At the r²SCAN+rVV10 level, Ga$_{3}$SbSeS$_{2}$ (space group Cm) shows a formation energy per atom of -0.55 eV per atom.